Calculated properties

cubic Fe5Ti3 [Im-3m] / GGA-PBEsol / elastic constant C12: 137.7 GPa / elastic constant C44: 94.13 GPa / Poisson's ratio (Hill average): 0.295
tetragonal AlZn2Mn3 [P4/mmm] / GGA-PBE / elastic constant C12: 38.50 GPa / elastic constant C13: 100.9 GPa / elastic constant C33: 135.8 GPa / elastic constant C44: 106.5 GPa
tetragonal Zn2NiMn [P4/mmm] / LDA / elastic constant C12: 73.25 GPa / elastic constant C13: 159.6 GPa / elastic constant C33: 185.6 GPa / elastic constant C44: 131.2 GPa / largest spin moment on one atom: 2.391 μB
cubic CoMoSi [F-43m] / GGA-PBEsol / elastic constant C12: 162.5 GPa / elastic constant C44: 91.20 GPa / largest spin moment on one atom: 0.301 μB
tetragonal Al2CoRh [P4/mmm] / GGA-PBE / elastic constant C12: 129.7 GPa / elastic constant C13: 125.0 GPa / elastic constant C33: 317.9 GPa / elastic constant C44: 122.0 GPa / largest spin moment on one atom: 0.308 μB / Poisson's ratio (Hill average): 0.258
tetragonal PdCoFe2 [P4/mmm] / GGA-PBE / elastic constant C12: 88.40 GPa / elastic constant C13: 150.0 GPa / elastic constant C33: 239.7 GPa / elastic constant C44: 93.04 GPa / largest spin moment on one atom: 2.856 μB
tetragonal Pt2FeMo [P4/mmm] / GGA-PBEsol / elastic constant C12: 87.17 GPa / elastic constant C13: 180.9 GPa / elastic constant C33: 405.2 GPa / elastic constant C44: 156.8 GPa / largest spin moment on one atom: 2.905 μB / Poisson's ratio (Hill average): 0.274
tetragonal ZrHfSiGeO8 [I-4m2] / LDA / elastic constant C12: 84.90 GPa / elastic constant C13: 154.8 GPa / elastic constant C33: 488.6 GPa / elastic constant C44: 97.91 GPa
tetragonal Cu2Co [I4/mmm] / GGA-PBEsol / elastic constant C12: 101.0 GPa / elastic constant C13: 154.3 GPa / elastic constant C33: 238.6 GPa / elastic constant C44: 107.1 GPa / largest spin moment on one atom: 1.608 μB / Poisson's ratio (Hill average): 0.342
trigonal NiPdCo [P3m1] / GGA-PBEsol / elastic constant C12: 154.4 GPa / elastic constant C13: 127.0 GPa / elastic constant C33: 387.4 GPa / elastic constant C44: 83.44 GPa / largest spin moment on one atom: 1.817 μB / Poisson's ratio (Hill average): 0.307
cubic AuCo3 [Pm-3m] / GGA-PBEsol / elastic constant C12: 165.0 GPa / elastic constant C44: 138.3 GPa / largest spin moment on one atom: 1.683 μB / Poisson's ratio (Hill average): 0.285 / longitudinal speed of sound in a polycrystal: 5.268 km/s / transverse speed of sound in a polycrystal: 2.887 km/s
tetragonal AgCo [P4/nmm] / GGA-PBEsol / elastic constant C12: 83.37 GPa / elastic constant C13: 130.8 GPa / elastic constant C33: 186.2 GPa / elastic constant C44: 68.73 GPa / largest spin moment on one atom: 1.650 μB / Poisson's ratio (Hill average): 0.337